First-principles data

RbTmO2 in R-3m
functional: DFT (r2SCAN)
bulk modulus B_0: 95 GPa